{"compound": "FKO2Se", "space_group": "P2_1/m, #11", "method": "r2SCAN+rVV10", "ΔHf [eV per atom]": -1.7}
{"compound": "B3N3O4Si2", "space_group": "C2, #5", "system": "spin-paired calculation", "method": "r²SCAN", "ΔHf [eV per atom]": -2.2}
{"compound": "RbKTe2", "space_group": "Pmc21", "method": "r2SCAN+rVV10", "ΔHf [eV per atom]": -1.0}
{"compound": "Be2P3Sc2", "space_group": "R-3m, #166", "method": "r²SCAN", "ΔHf [eV per atom]": -1.1}
{"compound": "BeMnTi2", "space_group": "Fm-3m, #225", "method": "r²SCAN", "ΔHf [eV per atom]": -0.1}
{"compound": "HNa3O", "space_group": "R3c, #161", "method": "rev-vdW-DF2", "ΔHf [eV per atom]": -0.9}
{"compound": "AcLaO3", "space_group": "P3m1, #156", "method": "r²SCAN", "ΔHf [eV per atom]": -3.6}
{"compound": "ClNO2Rb2", "space_group": "Pmc2_1, #26", "method": "HSE06+D3", "ΔHf [eV per atom]": -1.4}
{"compound": "LaO6Ra2Ta", "space_group": "C2/m, #12", "method": "r²SCAN", "ΔHf [eV per atom]": -3.3}
{"compound": "As3Cd4Rb", "space_group": "P4/mmm, #123", "method": "r2SCAN+rVV10", "ΔHf [eV per atom]": -0.3}
{"compound": "AgO2", "space_group": "P4_2/mmc, #131", "method": "r²SCAN", "ΔHf [eV per atom]": 0.1}
{"compound": "FK5Mo4O14", "space_group": "C2/c, #15", "method": "r²SCAN", "ΔHf [eV per atom]": -2.3}
{"compound": "InO(OH)", "space_group": "Cmc21", "method": "r²SCAN", "ΔHf [eV per atom]": -1.6}
{"compound": "As2Ca3Li3N", "space_group": "P31m, #157", "method": "r²SCAN", "ΔHf [eV per atom]": -1.0}
{"compound": "BiO2SSm", "space_group": "P3m1, #156", "method": "r²SCAN", "ΔHf [eV per atom]": -2.2}
{"compound": "HfO3Pb", "space_group": "Imma, #74", "system": "spin-paired calculation", "method": "r²SCAN", "ΔHf [eV per atom]": -2.8}
{"compound": "AsCuF2Ra2", "space_group": "R3m, #160", "method": "GGA-PBEsol", "ΔHf [eV per atom]": -2.2}
{"compound": "SnTe4Zr", "space_group": "Cmc2_1, #36", "method": "r2SCAN+rVV10", "ΔHf [eV per atom]": -0.6}
{"compound": "Hf3Pd2", "space_group": "I4/mmm, #139", "method": "r²SCAN", "ΔHf [eV per atom]": -0.5}
{"compound": "Al3Zn", "space_group": "Pm-3m, #221", "method": "r²SCAN", "ΔHf [eV per atom]": 0.0}
{"compound": "BeLi2O4Si", "space_group": "I-4, #82", "method": "r²SCAN", "ΔHf [eV per atom]": -2.8}
{"compound": "BH4K", "space_group": "R3m, #160", "observed": "BH4K (Fm-3m): formation enthalpy -55.5 kcal/mol (298 K)", "method": "r²SCAN", "ΔHf [eV per atom]": -0.4}
{"compound": "LiWO2N", "space_group": "Cc", "method": "r2SCAN+rVV10", "ΔHf [eV per atom]": -1.8}
{"compound": "AgBaO2", "space_group": "Ama2, #40", "method": "r²SCAN", "ΔHf [eV per atom]": -1.6}